- Si0.5Ge0.5(100)-p(2×2) (bare surface, buckled dimers), reaction Si3H8 → SiH2(SiH3)* + SiH3*, 1.22 nm² cell: HSE06-D3(BJ)//r²SCAN+rVV10 (remark: not checked against measurements; one random arrangement of the alloy) reaction energy from the separated reactants to the adsorbed products -2.72 eV
- clean copper (111) surface, reaction Ta(NMe2)5 → Ta(NMe2)4* + NMe2* (Ta(NMe2)5 = pentakis(dimethylamido)tantalum) at a full inhibitor layer of aniline (bound by aniline → C6H6N* + ½ H2; 5.4 per nm²), 1.48 nm² cell: optB88-vdW//r²SCAN+rVV10 (remark: not checked against measurements; a higher saddle may lie on the way; a surface atom is drawn up, over an unknown barrier; an unconfirmed saddle) transition-state energy relative to the separated reactants 1.57 eV, activation barrier from the adsorbed state 2.43 eV, shift of the transition-state energy by the inhibitor, inhibited less uninhibited surface, each at its best site 1.50 eV
- clean molybdenum (110) surface, reaction C4H11OSi* → CH3* + C3H8OSi* at a full inhibitor layer of methoxytrimethylsilane (bound by SiMe3(OMe) → SiC4H11O* + ½ H2; 2.6 per nm²), 1.54 nm² cell: transition-state theory on optB88-vdW//r²SCAN+rVV10 (remark: r2SCAN+rVV10 missed its lab check on layers' densities and losses; a higher saddle may lie on the way; other bonds change too; the products may lie far above their lowest places; with estimated vibrations) log10 of the reverse rate constant in s⁻¹ at 250 °C 6.9
- β-Si3N4(0001) with 6.0 OH and 6.0 NH per nm², carrying the product of O-H* + Ru(PhEt)(Et-chd) → O-Ru(PhEt)(Et-chd·H)*, reaction Ru(PhEt)(Et-chd·H)* + H2 → RuH(PhEt)* + Et-chd·H2, 1.50 nm² cell: rev-vdW-DF2//r²SCAN+rVV10 (remark: not checked against measurements; a lower path may exist; the slab has a lower form) activation barrier from the adsorbed state 0.84 eV, transition-state energy relative to the separated reactants 0.75 eV
- pristine TiN(100), reaction [C2F3O2]* + Mo(CO)6 → [C2F3O2]Mo(CO)5* + CO at a full inhibitor layer of CF3COOH (bound by CF3COOH → C2O2F3* + ½ H2; 5.6 per nm²), 1.78 nm² cell: r²SCAN+rVV10 (remark: not checked against measurements; from a constrained structure, not a true saddle) transition-state energy relative to the separated reactants 6.44 eV, activation barrier from the adsorbed state 6.79 eV
- clean ruthenium (0001) surface, HfCl4 adsorbed on a full inhibitor layer of butylsilane (bound by SiH3(nBu) → SiC4H10* + H2; 6.3 per nm²), less one molecule per cell,, 1.57 nm² cell, gas at 10 Pa: transition-state theory on rev-vdW-DF2//r²SCAN+rVV10 (remark: not checked against measurements; the reference layer relaxed to a lower form; with estimated vibrations) log10 θ_mol,eq (fractional, non-reactive) at 250 °C -10.1
- clean c-TaN(100), distorted, reaction butanal → C4H7O* + H* (by C-H scission, with the H going to the surface's N), 1.54 nm² cell, gas at 10 Pa: transition-state theory on rev-vdW-DF2//r²SCAN+rVV10 (remark: this method missed its lab check on sticking probabilities; a bond of the adsorbed molecule is much longer than in the gas; its electronic state is in doubt; the ideal slab's distortion is peculiar to this cell) log10 of the surface reaction rate constant relative to the adsorbed state, k in s⁻¹, T = 250 °C 2.0
- amorphous HfO2 at an OH density of 6.7 per nm² with adsorbed Mo(cht)(CO)2*, formed by loss of CO from Mo(cht)(CO)3, reaction Mo(cht)(CO)2* + H2 → Mo(cht)(CO)2(H2) (which leaves the surface), 1.19 nm² cell: r²SCAN+rVV10 (remark: not checked against measurements; one patch of a glass that a learned potential made; the precursor's own reaction is doubtful; the reference surface relaxed to a lower form; the surface rearranged as it relaxed) reaction energy from the separated reactants to the adsorbed products 0.22 eV, reaction energy between isolated reactants and isolated products 1.26 eV, desorption energy E_des of the gas-phase product 1.04 eV
- a-SiO2 (4.1 OH/nm²), reaction O-[C3H9Si]* + AlH3(NMe3) → O-AlH2(NMe3)* + [C3H9Si]H (AlH3(NMe3) = trihydrido(trimethylamine)aluminium) at a full inhibitor layer of (dimethylamino)trimethylsilane (bound by SiMe3(NMe2) + H* → SiC3H9* + C2H7N; 2.8 per nm²), 1.45 nm² cell, gas at 10 Pa: transition-state theory on rev-vdW-DF2//r²SCAN+rVV10 (remark: not checked against measurements; one patch of a glass that a learned potential made; the slab has a lower form; with estimated vibrations) log10 of the site-normalized net reaction rate in s⁻¹ at 150 °C, with competing channels neglected -10.1, log10 of the site-normalized net reaction rate in s⁻¹ at 250 °C, with competing channels neglected -8.3, log10 of the site-normalized net reaction rate in s⁻¹ at 350 °C, with competing channels neglected -7.1
- clean tungsten (110) surface, HfCl4 adsorbed on a full inhibitor layer of phenol (bound by phenol → C6H5O* + ½ H2; 2.7 per nm²), less one molecule per cell,, 1.48 nm² cell: transition-state theory on rev-vdW-DF2//r²SCAN+rVV10 (remark: not checked against measurements; with estimated vibrations) Ea(molecular desorption, 250 °C) in the Arrhenius rate law 2.24 eV, log10 of the molecular desorption rate constant in s⁻¹ at 150 °C -8.4, log10 of the molecular desorption rate constant in s⁻¹ at 250 °C -3.3, log10 of the molecular desorption rate constant in s⁻¹ at 350 °C 0.2
- bare Co(0001), H2O adsorbed on a full inhibitor layer of acetylacetone (enol) (bound by Hacac → C5H7O2* + ½ H2; 2.7 per nm²), 1.47 nm² cell: RPBE//r²SCAN+rVV10 (remark: r2SCAN+rVV10 missed its lab check on layers' densities and losses) non-dissociative adsorption energy (negative if bound) 0.07 eV
- bare cubic TaN(100), distorted versus amorphous SiO2 with 4.1 OH per nm², initial uptake of (cyclopentadienyl)trimethoxohafnium with no inhibitor, precursor at 10 Pa: transition-state theory on r²SCAN+rVV10 (no better than guessing on published processes) (remark: this method missed its lab check on sticking probabilities; first steps on ideal surfaces, not a film's selectivity; one patch of a glass that a learned potential made; the slab has a lower form; this approach missed its lab check on selectivity; uptake on TaN(100) may be too high) log10 of the uptake rate on TaN(100) over that on SiO2 at 150 °C 0.0, log10 of the uptake rate on TaN(100) over that on SiO2 at 250 °C 0.0, log10 of the uptake rate on TaN(100) over that on SiO2 at 350 °C 0.6
- hydroxylated m-ZrO2(-111) with 4.5 bridging OH/nm², reaction O-H* + Zr(NMe2)4 → O-Zr(NMe2)3* + HNMe2 (Zr(NMe2)4 = tetrakis(dimethylamido)zirconium) at a full inhibitor layer of butanethiol (bound by BuSH + OH* → C4H9S* + H2O; 3.0 per nm²), less one molecule per cell,, 1.33 nm² cell: rev-vdW-DF2//r²SCAN+rVV10 (remark: not checked against measurements; other bonds change too) reaction energy from the separated reactants to the adsorbed products -1.03 eV, reaction energy between isolated reactants and isolated products -0.53 eV
- oxidised-Co model wurtzite CoO(0001) with 5.7 bridging OH per nm² relative to amorphous SiO2 with 4.1 OH per nm², initial uptake of Mo(C6H6)2 with no inhibitor, precursor at 10 Pa: transition-state theory on optB88-vdW//r²SCAN+rVV10 (no better than guessing on published processes) (remark: r2SCAN+rVV10 missed its lab check on sticking probabilities; first steps on ideal surfaces, not a film's selectivity; one patch of a glass that a learned potential made; the limits are for a further step that takes 1 s or no time; the slab has a lower form; this approach missed its lab check on selectivity; this method nearly closes the oxide's gap; uptake on SiO2 may be too low; uptake on oxidised Co may be too low) lower limit of log10 of the uptake rate on oxidised Co over that on SiO2 at 150 °C -3.7, lower limit of log10 of the uptake rate on oxidised Co over that on SiO2 at 250 °C -3.2, lower limit of log10 of the uptake rate on oxidised Co over that on SiO2 at 350 °C -2.7, upper limit of log10 of the uptake rate on oxidized Co over that on SiO2 at 150 °C -0.3, upper limit of log10 of the uptake rate on oxidized Co over that on SiO2 at 250 °C 2.5, upper limit of log10 of the uptake rate on oxidized Co over that on SiO2 at 350 °C 4.4
- amorphous Al2O3 with 7.2 OH per nm², carrying the product of O-H* + MoCp2H2 → O-MoH2(C5H5)* + CpH, H2 adsorbed, 1.11 nm² cell: HSE06-D3(BJ)//r²SCAN+rVV10 (remark: not checked against measurements; one patch of a glass that a learned potential made; the slab has a lower form) non-dissociative adsorption energy (negative if bound) -0.13 eV